Computed values

tetragonal Sc2GaAlN4 (No. 82), +2.4% isotropic strain within the (001) plane
functional: M11
theoretical band gap: 8.9 eV

monoclinic SrInSn4 (No. 12)
functional: optB88-vdW
theoretical band gap: 0.0 eV